HISS predicts that a regular Hf-O bond near the interface of amorphous HfO2 on amorphous InGa3Zn2O8 (3.0 Å into the amorphous HfO2 from interface 1, total charge 0, reaction: Hf-O + H2 → Hf-H + H-O) (remark: one path at one site in one model; the reactants have a lower arrangement; not checked against measurements) has an initial-state energy relative to the isolated neutral site and gas-phase H2 of 1.27 eV. ωB97M-V//ωB97X-D3(BJ) predicts that bond cleavage in gaseous TiHF3⁻ yielding TiHF2⁻ and a neutral F atom (remark: not checked against measurements) has an energy change on dissociation at 0 K of 6.37 eV. rev-vdW-DF2 gives substitutional Cl at a lattice site 0.7 Å below the stepped Mo(321) surface (Cl relaxes off the site) (remark: this method missed its lab check on pure metals; run without spin, though it may be magnetic; metastable, as the impurity lies lower away from the site) an E_f(Cl_Mo) vs. HCl(g) − 0.5 H2(g) and solid Mo of -0.78 eV and an E_seg (vs. equivalent site 4.0 Å deep, negative when this site is preferred) of -4.39 eV. B3LYP-D4/C-PCM gives the intermediate in the aqueous cleavage of the Ge-H bond of Ge(GeH3)(OH)2-H (a cluster model of germanium) by HF2⁻ (3 further explicit waters, etchant at 1 mol/L, associative path; at this point: adduct) a distance between the central Ge and the leaving H of 1.539 angstrom, a new-bond length d(Ge–F) of 2.000 angstrom and an angle between the newly formed bond and the leaving-group bond of 91 deg. LAK on r2SCAN geometries gives a Zn atom (bonded to 5 O at 1.98 to 2.15 Å) in InGaZnO4 in the amorphous state (defect-free, quenched sample 6) (remark: such values missed their lab check; a learned potential made the glass) a ⁶⁷Zn quadrupolar coupling constant C_Q of 15.7 MHz. r2SCAN meta-GGA predicts that the Na_Ge defect in quartz-type germanium dioxide (remark: this charge state isn't settled) has a closest sodium–oxygen distance, charge state +3 of 2.18 angstrom, a Δr(Na) from the lattice site, q = +3 of 2.29 angstrom, a closest sodium–oxygen distance, charge state +2 of 2.16 angstrom, a Δr(Na) from the lattice site, q = +2 of 2.05 angstrom, a closest sodium–oxygen distance, charge state -1 of 2.34 angstrom and a Δr(Na) from the lattice site, q = -1 of 1.25 angstrom. RPBE//rev-vdW-DF2 predicts that the reaction CHOH* → COH* + H* on Ru(0001) (remark: not checked against measurements) has a reaction energy at infinite separation of the adsorbed species of -0.97 eV. PBEsol on HSE06 geometries gives the Va_In defect in bixbyite indium oxide (charge 0, spin 1/2, on the In site with 6 O at a mean 2.19 Å, about C2 symmetry, nucleus: In with 5 O at 2.05 to 2.21 Å, 3.16 Å from the atom with the most spin, mean of 2 alike) a Voronoi spin population of the atom of 0.000 electrons. a collision-limit estimate on ωB97M-V//PBE0-D3(BJ) gives the gas-phase reaction S(OtBu)2 → S(OtBu) + OtBu (remark: not checked against measurements) a log₁₀ of the upper-bound high-pressure-limit rate coefficient in s⁻¹ at 200 °C of -9.5, a log₁₀ of the upper-bound high-pressure-limit rate coefficient in s⁻¹ at 300 °C of -4.2 and a log₁₀ of the upper-bound high-pressure-limit rate coefficient in s⁻¹ at 400 °C of -0.5. HSE06 on r2SCAN geometries predicts that S on As's site at the As core of the 30° Shockley partial in GaAs in F-43m (Burgers vector 1/6⟨112⟩, line along ⟨110⟩, glide plane (111), core structure: glide set, with its core atoms paired along the line, one defect per 16.0 Å of line) (remark: not checked against measurements) has a most stable charge state at the dislocation core with the Fermi level at mid-gap of -1 e and an equilibrium charge state q in the bulk for E_F = E_VBM + E_g/2 of 1 e. HSE06 ΔSCF on r2SCAN geometries gives an O atom (neighbours Ga at 1.86 Å (which has 4 O), In at 2.10 Å (5 O), In at 2.27 Å (6 O); 2.73 Å from the defect) at an O vacancy (charge +2; the missing O was bonded to 1 In, 1 Ga and 2 Zn; nearest metals Zn at 2.0 Å, Zn at 2.3 Å, In at 2.6 Å, Ga at 2.9 Å and Ga at 3.2 Å) in amorphous In-Ga-Zn oxide (In:Ga:Zn = 5:1:3) (remark: not checked against measurements; a learned potential made the glass; includes a lasting rearrangement of the glass; without the cell's charged background, about 0.2 eV higher per unit of positive charge) an O 1s core-level shift (CLS) from the mean O binding energy in the pristine film of -0.16 eV. HISS + one-dimensional multiphonon theory with HSE06 coupling gives In on Ga's site next to a vacancy of N in wurtzite GaN in P63mc (net spin 1 μB at charge +2 and 0 μB at charge +1) (remark: such values missed their lab check badly, and real capture can be far faster) a direct NMP hole capture cross section, 300 K, charge state +1 of 4e-19 cm². rev-vdW-DF2 gives CH3OH on Al-terminated Al3Ti(110) a shortest O-Al distance (adsorbate O, surface Al) of 2.05 angstrom, a d_max(C-H) within the adsorbate of 1.10 angstrom, an internal C-O bond length of the adsorbate of 1.46 angstrom and an internal O-H bond length of the adsorbate of 0.99 angstrom. r2SCAN + Boltzmann transport with a constant mean free path gives Al6Re in Cmcm, no. 63 (r2SCAN structure, axes b < a < c) (remark: not checked against measurements) an orbital magnetoresistance with the field perpendicular to the current (three-axis average, field × mean free path = 100 T nm) of 1.2 %, an orbital magnetoresistance with the field perpendicular to the current (three-axis average, field × mean free path = 1000 T nm) of 28 %, a longitudinal orbital magnetoresistance Δρ/ρ at Bℓ = 100 T nm, averaged over three axes of 0.53 % and a longitudinal orbital magnetoresistance Δρ/ρ at Bℓ = 1000 T nm, averaged over three axes of 14 %. optB88-vdW//rev-vdW-DF2 predicts that the reaction SiHF3* → SiHF2* + F* on Si-terminated NbSi2(10-12) (remark: not checked against measurements) has a reaction energy at infinite separation of the adsorbed species of -0.14 eV. rev-vdW-DF2//r2SCAN+rVV10 predicts that the reaction Si* + F* + CH4(g) → Si(CH3)* + HF(g) at a top Si atom (originally bonded to 3 O and 1 F) on α-cristobalite SiO2(101) at a surface fluorine density of 4.9 nm⁻² (1.63 nm² cell) (remark: not checked against measurements) has a reaction energy of ligand uptake of 1.29 eV. r2SCAN ΔSCF on HSE06 geometries gives a Hf atom (bonded to 5 O at 1.94 to 2.22 Å; 6.9 Å into the amorphous HfSiO4 from the interface) in a stack of HfSiO4 on Si(001) (remark: atoms' shifts narrowly missed their lab check; one small model of the interface; a final state kept from drawing electrons into an empty level; the frozen core made Hf's shifts 21% too large in test molecules) a hafnium 4f binding energy minus its average over the interior of the amorphous HfSiO4 layer of 0.06 eV. ωB97M-V/C-PCM//B3LYP-D4 predicts that the reaction Hf(OH)3-OHf(OH)3 + CH3COOH (aq, Hf-O cleavage, HfO2 cluster model) (3 further explicit waters, etchant at 1 mol/L, a path on which the metal first binds the new group) (remark: this method missed its lab check; the metal has fewer neighbors than in many solids, so may react far more easily than its film; the metal may hold too few waters; ωB97M-V's barriers on metals are below measured ones; forms with a further bridge, which can be much lower, were left out) has a free energy of activation ΔG_act (25 °C, max. rise from reactants or any prior minimum) of 68.3 kJ mol⁻¹ and a log10 of the Eyring rate constant per bond (s⁻¹) at 25 °C and 1 M etchant of 0.8. PBE0-D3(BJ)/SMD//B3LYP-D4 predicts that the aqueous cleavage of the Si-N bond of Si(OH)3-N(SiH3)2 (a cluster model of silicon nitride) by water (helped by NH4⁺) (3 further explicit waters, etchant at 1 mol/L, associative path) (remark: this method missed its lab check; in ωB97M-V/SMD it lies below a neighboring minimum, so is no barrier from that side) has a Gibbs free energy of TS2 (Si–N bond cleavage with 2 H transfers) relative to the separated reactants at 25 °C of 82.3 kJ mol⁻¹. r2SCAN meta-GGA gives an extra Co atom in fluorosilicate glass (SiOF) with 7% F (charge 0, mean over cells' lowest sites) (remark: not checked against measurements; the glass is a bond-switching model) an E_sol vs. bulk Co of 3.66 eV and a solution energy (atomic Co reference) of -0.97 eV. ωB97M-V//ωB97X-D3(BJ) predicts that the gas-phase ion-pair formation e⁻ + AlH(SiMe3) → AlH⁻ + SiMe3⁺ + e⁻ (remark: not checked against measurements) has a minimum energy thermochemically required for the reaction at 0 K of 7.38 eV. ωB97M-V//ωB97X-D3(BJ) gives the gas-phase reaction RuH(CO)⁻ → RuH⁻ + CO (remark: not checked against measurements; a ground state's spin is unsure; spin-contaminated) an energy change on dissociation at 0 K of 2.31 eV. HISS predicts that a Si dangling bond (backed by two Si and one Ge) with added F near the interface of HfO2/SiO2 on Si0.5Ge0.5(001) strained to Si (0.6 Å into the Si0.5Ge0.5 from interface 1, the upper (001) face of Si0.5Ge0.5 against SiO2) (remark: one site in one model; the site was built around H, so may be tight; a lower structure may be missing; not checked against measurements) has a binding energy with respect to atomic F (positive = exothermic binding), q = 0 → 0 of 5.78 eV, a F BE w.r.t. isolated atom (Fermi level at Si0.5Ge0.5 VB maximum, positive = bound) of 5.78 eV, an energy gain on capture of a neutral F atom from vacuum (Fermi level at the centre of the Si0.5Ge0.5 gap, positive if exothermic) of 5.78 eV and an energy gain on capture of a neutral F atom from vacuum (Fermi level at the Si0.5Ge0.5 conduction-band minimum, positive if exothermic) of 5.41 eV. B2GP-PLYP-D3(BJ)//ωB97X-D3(BJ) predicts that the gas-phase dissociative ionization e⁻ + TiCl3(NHMe) → TiCl3⁺ + NHMe + 2 e⁻ (remark: not checked against measurements) has a minimum energy thermochemically required for the reaction at 0 K of 12.22 eV.